Simulation summary

Crystal  Symmetry  Theory  Calculated smallest direct gap [eV]
aluminium tetraoxycarbide  Cmc2₁, No. 36  M06-HF  10.34